Ag2 Ba1 Sb2 Sr1 (space group P4̄m2) by SCAN+rVV10 -> average volume per atom 32.3 Å^3/atom